First-principles data

When CsNaO in P4/nmm is calculated with r²SCAN, the magnetization M is 0.00 μ_B/atom.
When LaSn3Ti in P63/mmc is calculated with r²SCAN, the magnetization M is 0.00 μ_B/atom.